Simulation summary

compound, system, method, remark, result
amorphous In-Ga-Zn oxide (In:Ga:Zn = 5:1:3), "In atom (bonded to 6 O; 3.53 Å from the defect) at an O vacancy (charge 0; the missing O was bonded to 3 In and 1 Zn; nearest metals In at 1.7 Å, In at 1.9 Å, Zn at 2.2 Å, In at 2.7 Å and In at 3.5 Å)", DFT-r2SCAN, "such values missed their lab check, which had only other elements; a learned potential made the glass", C_Q(¹¹⁵In) -255 MHz; electric field gradient asymmetry parameter 0.56
amorphous In-Ga-Zn-O (In:Ga:Zn = 1:3:2), "In atom (with a share of the trapped electrons; neighbours O at 2.12, 2.15 and 2.23 Å; nearest metal Ga at 2.67 Å; 1.44 Å from the defect) at an O vacancy (charge 0; the missing O was bonded to 2 In, 1 Ga and 1 Zn; nearest metals In at 1.4 Å, Ga at 1.6 Å, In at 2.5 Å, Zn at 2.6 Å and Ga at 3.7 Å)", LAK on r2SCAN geometries, "such values missed their lab check, which had only other elements; a learned potential made the glass; the sign means little, as η is near 1", C_Q(¹¹⁵In) -322 MHz; electric field gradient asymmetry parameter 0.97
amorphous In-Ga-Zn-O (In:Ga:Zn = 2:3:1), "In atom (bonded to 5 O; to 6 O without the defect; 2.50 Å from the defect) at an O vacancy holding two H (charge +2; as one H on metal and a hydroxyl; the missing O was bonded to 2 In, 1 Ga and 1 Zn; nearest metals Ga at 1.8 Å, In at 2.2 Å, Zn at 2.5 Å, In at 2.5 Å and In at 3.6 Å)", LAK on r2SCAN geometries, "such values missed their lab check, which had only other elements; a learned potential made the glass", C_Q(¹¹⁵In) 211 MHz
amorphous In-Ga-Zn-O (In:Ga:Zn = 5:1:6), "In atom (bonded to 4 O; to 5 O without the defect; 2.33 Å from the defect) at an O vacancy holding one H (charge -1; as H on metal; the missing O was bonded to 1 In, 1 Ga and 1 Zn; nearest metals In at 1.7 Å, In at 2.0 Å, In at 2.3 Å, Zn at 2.3 Å and Zn at 3.7 Å)", HSE06 on r2SCAN geometries, "such values missed their lab check, which had only other elements; a learned potential made the glass; the structure isn't a minimum in HSE06; metals trap two of the electrons, and in HSE06 such forms are almost never as stable as charge +1", C_Q(¹¹⁵In) 229 MHz